formula, functional, remark, unrelaxed interfacial cleavage energy [J/m2], monolayer–substrate separation [Å], work function Φ of the contact [eV], change in E_vac after adding the 2D layer [eV]
Au (111) contact to MoTe₂ monolayer, r2SCAN+rVV10, -, 0.784, 2.84, 5.15, -0.856
Mo (111) contact to phosphorene monolayer, r2SCAN+rVV10, the sheet didn't stay whole, 5.93, 1.42, 4.13, 0.691